Calculated properties

We ran r2SCAN on Mg5ZnSe3Te3 (space group P3m1) and found that its hole mass (harmonic mean over directions) is 0.387 m_e. When SrNa2Se2 (space group P-3m1) is calculated with mTASK, the hole mass (harmonic mean over directions) is 1.858 m_e. When Cu3ClI2 (space group Imm2) is calculated with PBEsol, the hole mass (harmonic mean over directions) is 0.469 m_e, the shear modulus (Hill average) is 14.23 GPa, the Young's modulus (Hill average) is 39.05 GPa, the Poisson's ratio (Hill average) is 0.372 and the longitudinal speed of sound in a polycrystal is 3.538 km/s. When C2H4O2SSe (space group Pc) (at 6 GPa) is calculated with rVV10, the hole mass (harmonic mean over directions) is 1.145 m_e. When C14H8Se2 (space group Pbca) (under 1 GPa pressure) is calculated with rVV10, the hole mass (harmonic mean over directions) is 1.272 m_e. When CsGeO6Br (space group P312) is calculated with PBEsol (remark: doubtful: two programs disagree under PBEsol), the hole mass (harmonic mean over directions) is 7.283 m_e. When CsSrSb (space group P63/mmc) is calculated with PBEsol, the hole mass (harmonic mean over directions) is 0.135 m_e, the shear modulus (Hill average) is 18.06 GPa, the Young's modulus (Hill average) is 43.67 GPa, the elastic constant C11 is 51.23 GPa and the elastic constant C12 is 17.58 GPa. When Hf2Te3OCl4 (space group Cm) is calculated with rev-vdW-DF2, the hole mass (harmonic mean over directions) is 1.654 m_e.